r2SCAN run on Nb10C7 (#12), dilute S impurity finished: C-site substitutional solution enthalpy of S = -0.42 eV, solution energy of S on the C site at saturation = 1.65 eV, change in supercell volume on replacing one carbon atom with sulfur = 7.8 Å3
r2SCAN run on Nb4AlC3 MAX phase, dilute S impurity finished: C-site substitutional solution enthalpy of S = 0.22 eV, solution energy of S on the C site at saturation = 2.17 eV, change in supercell volume on replacing one carbon atom with sulfur = 10.9 Å3
r2SCAN run on Hf5Al2C3 (#166), dilute S impurity finished: C-site substitutional solution enthalpy of S = -2.16 eV, solution energy of S on the C site at saturation = 1.22 eV, change in supercell volume on replacing one carbon atom with sulfur = 6.9 Å3
r2SCAN run on ZrTa5C6 (#12), dilute S impurity finished: C-site substitutional solution enthalpy of S = 0.66 eV, solution energy of S on the C site at saturation = 2.80 eV, change in supercell volume on replacing one carbon atom with sulfur = 10.5 Å3
r2SCAN run on HfAl4C4 (P-3m1), dilute S solute finished: C-site substitutional solution enthalpy of S = -1.74 eV, solution energy of S on the C site at saturation = 0.36 eV, change in supercell volume on replacing one carbon atom with sulfur = 11.1 Å3
r2SCAN run on hexagonal WC (P-6m2), dilute S solute finished: C-site substitutional solution enthalpy of S = 0.28 eV, solution energy of S on the C site at saturation = 1.64 eV, change in supercell volume on replacing one carbon atom with sulfur = 7.4 Å3
r2SCAN run on Hf4NbC5 (R-3m), dilute S solute finished: C-site substitutional solution enthalpy of S = -0.85 eV, solution energy of S on the C site at saturation = 0.96 eV, change in supercell volume on replacing one carbon atom with sulfur = 9.1 Å3
r2SCAN run on Zr4AlC2 (Cmcm), dilute S solute finished: C-site substitutional solution enthalpy of S = -3.78 eV, solution energy of S on the C site at saturation = 0.10 eV, change in supercell volume on replacing one carbon atom with sulfur = 9.5 Å3